Simulation summary

Calculations on trigonal HfZr2TiS8 (space group P3m1, No. 156) with B1WC yield a calculated largest E_g near the Fermi energy of 1.270 eV and a calculated E_gap (HOMO-LUMO) of 1.270 eV.

With HSE06, we obtain for a cubic MgGa12(001) slab (space group Im-3, No. 204) (11.6-Å-thick slab) a calculated energy gap of 0.00 eV.

Calculations on monoclinic GeC7 (space group Cm, No. 8) with r2SCAN yield an atomic volume of 7.2 Å^3/atom.

Calculations on a neutral copper-site vacancy (next to 10 Cu) in triclinic CaCu11Si (space group P-1, No. 2) (26-atom cell, chemical potentials of the pure elements) with PET-OMat-S (machine-learned potential) yield a defect formation energy of 1.09 eV.